DFT results

tetragonal SrNi$_2$P$_2$ (#139) (cell and coordinates from the r²SCAN meta-GGA) was studied in r2SCAN + spin-orbit coupling, where its ballistic conductance per unit area across the (001) plane equals 0.376 ×10¹⁵ S/m², its ballistic conductance per unit area across the (100) plane equals 0.813 ×10¹⁵ S/m², its ballistic conductance per unit area across the (110) plane equals 0.802 ×10¹⁵ S/m², its ballistic conductance per unit area across the (101) plane equals 0.784 ×10¹⁵ S/m² and its ballistic conductance per unit area across the (111) plane equals 0.787 ×10¹⁵ S/m².

Within r2SCAN + spin-orbit coupling, tetragonal Nb$_5$Se$_4$ (#87) (cell and coordinates from the r²SCAN meta-GGA) is found to have a ballistic conductance per unit area across the (001) plane of 0.437 ×10¹⁵ S/m², a ballistic conductance per unit area across the (100) plane of 0.305 ×10¹⁵ S/m², a ballistic conductance per unit area across the (110) plane of 0.297 ×10¹⁵ S/m², a ballistic conductance per unit area across the (101) plane of 0.429 ×10¹⁵ S/m² and a ballistic conductance per unit area across the (111) plane of 0.417 ×10¹⁵ S/m².